Computed values

Compound; Symmetry; System; Theory; Remark; Result
Ba2NiZn; R3m; (11-20) surface, 4.3 Å film; r2SCAN+rVV10; -; work function 2.42 eV
InGaAlSb3; P3m1, No. 156; substitutional silicon impurity at the aluminum site (site 2 of 2), 12.5% Si doping; DFT (r2SCAN); -; "lattice constant a 4.462 Å; lattice constant c 21.72 Å; change in volume per atom 0.302 %"
Ga5AlP2Sb4; P1, No. 1; neutral vacant gallium site (site 2 of 3), pure-element reservoirs, 24-atom supercell; DFT (r2SCAN); -; defect formation energy 2.87 eV
KDP-type H6AsNO4; -; substitutional phosphorus impurity at the nitrogen site, substitution level 1/4; hybrid DFT (HSE06); doubtful: it includes the strain energy of another functional's geometry; substitution energy 3.09 eV
(10-10) Ti6Bi2P surface; P-62m, No. 189; 18.8 Å slab; HSEsol+SOC; -; work function 3.98 eV
InGaAl4P6; P3m1, No. 156; neutral indium-on-phosphorus antisite (site 5 of 6), 36-atom simulation cell; DFT (r2SCAN); doubtful: the moment doesn't fit the electron count, so bands are partly filled on this k-mesh; "net spin moment of the cell 1.75 μB; largest spin moment on one atom 0.243 μB"
ZrTiSi; I4/mmm, No. 139; -; DFT (PBEsol); -; "density of states within about 0.2 eV of the Fermi level 0.874 states/eV per atom; shear modulus (Hill average) 69.80 GPa; Young's modulus (Hill average) 179.8 GPa; elastic constant C11 187.8 GPa; elastic constant C12 141.8 GPa; elastic constant C13 78.28 GPa"
Mg3AgCu2; P4/mmm, No. 123; -; MACE-MPA-0 (machine-learned potential); -; energy of formation -0.14 eV per atom
(11-20) Y2PTe surface; R-3m, No. 166; 4.1 Å slab; hybrid DFT (HSE06); doubtful: it includes the strain energy of another functional's geometry; surface energy 1.01 J/m²
Ti2AlSn; P4/mmm; neutral Al-on-Sn antisite, 32-atom cell; DFT-LDA; -; density of states within about 0.4 eV of the Fermi level 0.817 states/eV per atom
(100) Cu2GeSe2Te surface; Imm2, No. 44; 4.0 Å slab; DFT (r2SCAN); -; surface energy 0.32 J/m²
Mg2MnAu9; P4/mmm, No. 123; neutral vacant gold site (site 2 of 4), 24-atom simulation cell; DFT (PBEsol); -; "density of states within about 0.4 eV of the Fermi level 0.367 states/eV per atom; spin polarisation near the Fermi level -20.28 %; net spin moment of the cell 9.041 μB; largest spin moment on one atom 4.226 μB"
In4PAs3; Pm; -; r2SCAN+rVV10; -; "computed widest gap near the Fermi level 0.306 eV; computed gap between filled and empty levels 0.306 eV"
Ba6IrPt2; R-3; -; DFT-LDA; -; density of states within about 0.4 eV of the Fermi level 0.616 states/eV per atom
(110) Sc3CoCu2 surface; P4/mmm, No. 123; 8.9 Å slab; hybrid DFT (HSE06); doubtful: it includes the strain energy of another functional's geometry; surface energy 1.47 J/m²
Ti3NbCo8; Cm, No. 8; -; r2SCAN+rVV10; -; density of states within about 0.4 eV of the Fermi level 1.321 states/eV per atom
Sb2Te3; Fdd2, No. 43; substitutional lead impurity at the antimony site, substitution level 1/12; DFT (PBEsol); -; computed gap between filled and empty levels 0.000 eV
ScIn4N5; Cm, No. 8; -; HISS; -; computed band gap 2.07 eV
In3GaTeSe3; Pm, No. 6; nanosheet, number of layers: 1; r2SCAN+D3(BJ); doubtful; electron affinity 3.83 eV
WRh5; Amm2; (010) surface, 5.4 Å film; DFT (r2SCAN); -; "mean distance to the nearest neighbour 2.573 Å; distance between the film's outermost nuclei 4.109 Å; shortest distance between two atoms 2.531 Å"
ScInS2; P6_3/mmc, No. 194; -; HSEsol; -; computed band gap 0.87 eV
Ca2YZn3; -; slab cut parallel to the (110) plane, ~8 Å thick, outermost Ca replaced by Ba; MS-B86bl; -; work function 2.49 eV
(010) CdGePAs surface; Cc, No. 9; 12.4 Å slab; HSEsol; -; computed band gap 1.37 eV
Cu2Al5; -; (101) film, about 8 Å thick; DFT (PBEsol); -; computed band gap 0.00 eV
Y2Fe2CSi2; C2/m, No. 12; neutral vacant yttrium site, pure-element reservoirs, 28-atom supercell; DFT (r2SCAN); -; defect formation energy 4.52 eV
La8Ge3Se5; R-3m, No. 166; substitutional sulfur impurity at the selenium site (site 1 of 3), substitution level 1/10; DFT (PBEsol); -; density of states within about 0.4 eV of the Fermi level 0.342 states/eV per atom
(110) ZrPd2Ag surface; P4/mmm, No. 123; 7.3 Å slab; DFT (PBEsol); -; density of states within about 0.2 eV of the Fermi level 0.403 states/eV per atom
(110) Y8Al surface; I4/mmm, No. 139; 22.1 Å slab; DFT (r2SCAN); -; density of states within about 0.2 eV of the Fermi level 1.750 states/eV per atom
La2Sc3; R-3m, No. 166; substitutional lutetium impurity at the scandium site (next to 3 La and 9 Sc), substitution level 1/21; TM; doubtful: it includes the strain energy of another functional's geometry; substitution energy -0.04 eV
WTiSi3C5; P3m1, No. 156; -; hybrid DFT (HSE06); doubtful: the cell's symmetry or starting geometry may have kept it from a lower structure; density of states within about 0.4 eV of the Fermi level 0.223 states/eV per atom
(11-20) Ga3N2P surface; P3m1, No. 156; 6.8 Å slab; HSE12; -; computed band gap 2.07 eV
(10-10) TiNbAl surface; P6_3/mmc, No. 194; 7.9 Å slab; WC; doubtful; density of states within about 0.2 eV of the Fermi level 1.047 states/eV per atom